| formula | system | functional | remark | result |
|---|---|---|---|---|
| (111) surface of silicon with one Cl atop every top-layer Si atom | etch step (*Si)2SiCl2 + F2(g) → (*Si)SiCl2F + *SiF (F2 breaking the Si-Si back bond; once the site has reacted with 1 Cl2), 1.15 nm² cell | r2SCAN+rVV10 | an adsorbed atom starts beneath the surface; includes the strain of a crowded layer | length of the new Si-F bond in the product (shorter of two) 1.58 Å; length of the new Si-F bond in the product (longer of two) 1.64 Å |
| (101) surface of α-cristobalite SiO2 with a single-silanol density of 4.9 nm⁻² | etch step (*O)3SiF + HF(g) + H2O(g) → (*O)2SiF2 + *OH + H2O(g) (HF breaking the Si-O back bond, with H2O as the proton's relay; biaxially strained by +2%), 1.70 nm² cell | r2SCAN+rVV10 | - | interatomic distance between the newly bonded Si and F atoms in the product 1.58 angstrom; interatomic distance between the newly bonded O and H atoms in the product 0.96 angstrom |